Simulation summary

Formula & Symmetry & Method & Formation energy [eV per atom] \\
\hline
IrRhSr2O6 & C2/m, #12 & r2SCAN & -1.86 \\
Mg41Nd5 & I4/m, #87 & r2SCAN & -0.08 \\
AgCsH2Cl4 & I222, #23 & r²SCAN+rVV10 & -1.06 \\
C14H8Br2 & P21, #4 & r²SCAN+rVV10 & 0.03 \\
ZnRu3La2 & R-3m, #166 & r2SCAN & -0.23 \\
ordered Cs0.4Rb0.6Br & C2/m, #12 & r²SCAN+rVV10 & -1.96 \\
Co2TaSc & P4/mmm, #123 & r2SCAN & -0.28 \\
Fr2RbIrF6 & Fm-3m & r2SCAN & -2.50 \\
AlZn2Au3 & Cmmm, #65 & r2SCAN & -0.25 \\
Hf3ScC4 & P2/c, #13 & r2SCAN & -0.92 \\
Sn4CuCo & P4/mmm, #123 & r2SCAN & 0.07 \\
Au2SrBa4 & Ima2, #46 & r2SCAN & -0.44 \\